First-principles data

cubic HfN (Fm-3m, cubic), Cr impurity, chemical-potential range limited by precipitation of the pure elements or by vacancies forming spontaneously, without other compounds as competing phases; RPBE on r2SCAN geometries (remark: the same calculation in r2SCAN missed its lab check); equilibrium activation energy for diffusion by the Hf vacancy mechanism, relative to its most stable site (Hf-rich limit): 3.70 eV; Q (V_Hf mechanism, equilibrium, N-rich, from the most stable site): 2.94 eV